[DD-PBE0] fluorine substituting for oxygen in amorphous indium gallium zinc oxide (In:Ga:Zn = 10:1:1), at the oxygen site with four indium nearest neighbours at 2.09, 2.15, 2.26 and 2.42 Å prior to defect formation (remark: a learned potential made the glass; not checked against measurements; one site in one model): Ec − ε(-/+) = -1.01 eV
[HSE06 (relaxed in HSE06)] interstitial H in amorphous InGaZnO4 of low density (5.53 g/cm³), 168-atom sample no. 8 (remark: a learned potential made the glass; not checked against measurements; the RPA puts such levels lower in energy): thermodynamic transition level (+1/-1) below EC (most favorable site per charge state, only hydride configurations at q = -1) = -0.69 eV, Ec − E(+1/-1), lowest-energy site for each charge state = -0.31 eV
[r²SCAN] self-trapped holes (a peroxide at charge +2) in amorphous In-Ga-Zn oxide (In:Ga:Zn = 1:2:1), on atoms within a few Å of an O site at the top of the valence band, originally bonded to Ga at 1.88 Å, Zn at 1.95 Å, Zn at 2.00 Å, Zn at 2.08 Å (remark: a learned potential made the glass; not checked against measurements, and a related check on crystals missed; one site in one model; the holes would rather be in the valence band): Ec − ε(0/2+) = 1.53 eV, ε(0/2+) − Ev = -0.03 eV
[DD-PBE0] nitrogen substituting for oxygen in amorphous indium gallium zinc oxide (In:Ga:Zn = 2:1:2), original O-site coordination: Ga, Zn and In at 1.80, 1.96 and 2.10 Å, respectively (remark: a learned potential made the glass; not checked against measurements, and a related check on crystals missed; a single hole may be bound too weakly; one site in one model): Ec − ε(0/+) = 1.58 eV, Ec − ε(-/0) = 0.85 eV, ε(0/+) − Ev = 1.52 eV, ε(-/0) − Ev = 2.25 eV